Computed values

a-HfO₂ (6.7 OH/nm²), reaction O-H* + MoF6 → O-MoF5* + HF (with that O pulled off the surface), 1.19 nm² supercell, gas pressure 10 Pa | transition-state theory on HSE06-D3(BJ)//r2SCAN+rVV10 (remark: r2SCAN+rVV10 missed its lab check on sticking probabilities; a higher saddle may lie on the way; a lower path may exist; one patch of a glass that a learned potential made; other bonds change too; with estimated vibrations) | base-10 logarithm of the reverse rate coefficient in s⁻¹ at 250 °C: 5.8 | decadic logarithm of the reaction probability per incident molecule at 250 °C: 0.0
IGZO in P2/m, zinc–oxygen divacancy (V(Zn)–V(O)), ordered cation arrangement, O site bonded to 2 Ga and 2 Zn at 1.99 Å on average, net magnetization 1 μB (q = +1), 0 μB (q = 0) | DFT (r2SCAN) (remark: one charge is never the lowest (negative U); from an extrapolated curve; such values missed their lab check) | lattice relaxation energy in charge state +1, starting from the relaxed structure of charge state 0: 0.38 eV | HR factor, q = +1, starting at the q = 0 geometry: 7.3
molecular O₂ trapped interstitially in an amorphous In/Ga/Zn oxide, In:Ga:Zn = 10:1:1, averaged over void-adjacent sites | hybrid DFT (HSE06) (remark: a learned potential made the glass; not checked against measurements, and a related check on crystals missed) | (0/-2) level's depth below the conduction band minimum: 0.36 eV | (0/-1) level's depth below the conduction band minimum: 0.44 eV | (-1/-2) level's depth below the conduction band minimum: 0.36 eV
SiF₄ on α-cristobalite SiO₂(101) with 4.9 single silanols per nm², molecular adsorption, coverage 0.61 nm⁻² | rev-vdW-DF2//r2SCAN+rVV10 (remark: the same calculation in r2SCAN+rVV10 missed its lab check) | adsorption energy (negative if bound): -0.25 eV
reaction of adsorbed N(CH₃)₂ with adsorbed N₂H₄ to form adsorbed HN(CH₃)₂ and NH₂NH on Mo(321) | harmonic transition-state theory on r2SCAN+rVV10//rev-vdW-DF2 (remark: the same calculation in rev-vdW-DF2 missed its lab check on barriers; a much lower path may exist) | common logarithm of the rate constant of the forward reaction in s⁻¹ per site, at 200 °C and unit coverages: 0.3 | common logarithm of the rate constant of the forward reaction in s⁻¹ per site, at 300 °C and unit coverages: 2.4 | common logarithm of the rate constant of the forward reaction in s⁻¹ per site, at 400 °C and unit coverages: 3.9 | log₁₀(k_−1/s⁻¹), reverse step, per site with θ = 1 for each reacting adsorbate, T = 300 °C: 3.5
the gas-phase ion-pair formation e⁻ + SbOCl3 → SbOCl2⁺ (rearranged) + Cl⁻ + e⁻ | ωB97M-V//ωB97X-D3(BJ) (remark: not checked against measurements; unsure, as CCSD(T) disagrees) | minimum energy thermochemically required for the reaction at 0 K: 8.26 eV
diamond cubic silicon, substitutional boron dopant (B(Si)) | HSE06 + a hydrogenic model with r2SCAN's band mass (remark: not checked against measurements) | (0/-1) level relative to the valence band maximum: 0.05 eV | (0/-1) level's depth below the conduction band minimum: 1.09 eV; vs measured: Si (Fd-3m): defect level above the valence band = 0.045 eV (for B, acceptor, -/0); Si (diamond, Fd-3m): defect level above the valence band = 0.045 eV (for B, acceptor)
amorphous Si₃N₄ with surface densities of 4.3 NH₂ and 4.3 NH per nm², reaction [C2H3O2]* + MoCl5 → Cl* + [C2H3O2]MoCl4 at a full inhibitor layer of acetic acid (bound by AcOH + NH2* → C2H3O2* + NH3; 4.3 per nm²), 1.16 nm² supercell, gas pressure 10 Pa | transition-state theory on HSE06-D3(BJ)//r2SCAN+rVV10 (remark: not checked against measurements; an unconfirmed saddle; its edge-sharing tetrahedra may be unusually reactive; one patch of a glass that a learned potential made; the slab has a lower form; with estimated vibrations) | log10 of the net rate per site in s⁻¹ at 250 °C, ignoring competing reactions: -15.2 | log10 of the net rate per site in s⁻¹ at 400 °C, ignoring competing reactions: -12.3 | log10 of the net rate per site in s⁻¹ at 550 °C, ignoring competing reactions: -10.4
elementary step AlFI* + * → AlI* + F* on Al₃Ta(110) with Al termination | harmonic transition-state theory on RPBE//rev-vdW-DF2 (remark: the surface itself rearranges) | log₁₀(k_−1/s⁻¹), reverse step, per site with θ = 1 for each reacting adsorbate, T = 300 °C: 12.8
surface step HCl* + O* → OH* + Cl* over Si-terminated NiSi₂(111) | harmonic transition-state theory on rev-vdW-DF2 (remark: this method missed its lab check on barriers; the path may rise further; only an estimate, as no saddle converged) | common logarithm of the rate constant of the forward reaction in s⁻¹ per site, at 200 °C and unit coverages: 11.8 | common logarithm of the rate constant of the forward reaction in s⁻¹ per site, at 300 °C and unit coverages: 11.9 | common logarithm of the rate constant of the forward reaction in s⁻¹ per site, at 400 °C and unit coverages: 11.9 | log₁₀(k_−1/s⁻¹), reverse step, per site with θ = 1 for each reacting adsorbate, T = 300 °C: -5.1
zinc-blende Ge₀.₅Si₀.₅, bromine substitutional on germanium (Br(Ge)) | DD-RSH-CAM (remark: a lower state may be missing; a charge may not be stable) | (+1/0) level relative to the valence band maximum: 0.69 eV | (+1/0) level's depth below the conduction band minimum: 0.31 eV
Ru (0001), bare, tetrakis(dimethylamido)titanium adsorbed on a full inhibitor layer of acetylacetone (enol) (bound by Hacac → C5H7O2* + ½ H2; 2.5 per nm²), 1.57 nm² of surface per supercell | r2SCAN+rVV10 (remark: not checked against measurements) | E_ads of the molecule (negative = bound): -0.92 eV